First-principles data

Task: estimate the r²SCAN result for Co3Pt (space group Pmm2, No. 25).
Answer: ρ × λ (worst axis) 13.3 ×10⁻¹⁶ Ω m² and current spin polarization 58 %

Q: What does r2SCAN shifted to the HSE06 gap give for LiBi(BO3)2 (space group R-3, No. 148)?
A: The static index of refraction (electronic only) is 1.99, the ε_∞ is 3.96, the refractive index at 589 nm is 2.07, the birefringence in the long-wavelength limit is 0.205, the birefringence at a wavelength of 589 nm is 0.253 and the Abbe number (ν_d) is 15.

Task: estimate the r2SCAN+rVV10 result for Sr2MgSb2 (space group Cmc2_1, No. 36).
Answer: conduction-band effective mass 0.32 mₑ

Task: estimate the r²SCAN result for AuVS2 (space group R-3m).
Answer: log-log slope of magnetic moment versus volume 0.77 and bulk modulus B 56.9 GPa

Q: What does r2SCAN+rVV10 give for HgSn2Br6 (space group C2/m, No. 12)?
A: The principal EFG component V_zz at the Sn site is -7.89 ×10²¹ V/m² and the tin electric field gradient (EFG) asymmetry parameter is 0.51.

Q: What does r²SCAN give for GaCrRhO6 (space group P4_2nm, No. 102)?
A: The rhodium 4d occupation number per atom is 6.8, the E_F-referenced center of mass of the occupied Rh 4d partial DOS is -3.54 eV, the oxygen 2p occupation number per atom is 4.8 and the E_F-referenced center of mass of the occupied O 2p partial DOS is -3.57 eV.

Task: estimate the r²SCAN result for Dy9Sb5O5 (space group P4/n, No. 85).
Answer: Dy 5d partial density of states at the Fermi level per eV per Dy atom 0.40, Sb 5s partial density of states at the Fermi level per eV per Sb atom 0.005, Sb 5p partial density of states at the Fermi level per eV per Sb atom 0.067 and O 2p partial density of states at the Fermi level per eV per O atom 0.025

Q: What does r2SCAN + spin-orbit coupling give for devitrite (Na2Ca3Si6O16)?
A: The spin splitting of the valence band is 0.00 meV, the valence-band spin-splitting coefficient α is 0.00 eV Å, the energy separation of the spin-split conduction bands is 0.00 meV and the SOC-induced spin-splitting parameter α (conduction band) is 0.00 eV Å.

Task: estimate the r²SCAN result for Ir-193 Moessbauer spectrometry of Sr2IrPtSn4 (space group Amm2, No. 38).
Answer: isomer shift at Ir nuclei with respect to a metallic Ir absorber -0.38 mm/s

Q: What does r2SCAN+U give for SrMn2(P2O7)2 (space group P-1, No. 2)?
A: The B_0 is 74 GPa.

Q: What does r²SCAN give for Sr3Zn2Ga (space group P4/mmm)?
A: The B_0 is 30 GPa.

Task: estimate the r²SCAN result for YCu3Ga2 (space group Cmmm, No. 65).
Answer: ρ × λ (worst axis) 12.4 ×10⁻¹⁶ Ω m²

Task: estimate the r²SCAN result for ScRh5Zn4 (space group P4/mmm, No. 123).
Answer: elastic constant C11 256 GPa, elastic constant C12 147 GPa, elastic constant C13 143 GPa, elastic constant C33 274 GPa, elastic constant C44 89.4 GPa and elastic constant C66 106 GPa

Task: estimate the r²SCAN result for Cs3NaPb2F9 (space group P-3m1, No. 164).
Answer: wavelength at the reflectance minimum 550 nm and minimum reflectance of the dip 4 %

Task: estimate the r²SCAN result for BaZn13 (space group Fm-3c, No. 226).
Answer: L* 86, color coordinate a* 1, CIELAB b* -2 and CIELAB chroma C* 3

Task: estimate the r²SCAN result for Ca6Pd5Sn (space group Immm, No. 71).
Answer: palladium 4d occupation number per atom 9.7, E_F-referenced center of mass of the occupied Pd 4d partial DOS -2.59 eV, tin 5s occupation number per atom 1.7, E_F-referenced center of mass of the occupied Sn 5s partial DOS -7.16 eV, tin 5p occupation number per atom 3.7 and E_F-referenced center of mass of the occupied Sn 5p partial DOS -1.83 eV